DFT results

hexagonal NbZrCAs (No. 186) by RPA@r²SCAN → energy relative to the P-3m1 order with 10% unlike pairs -2.074 meV/atom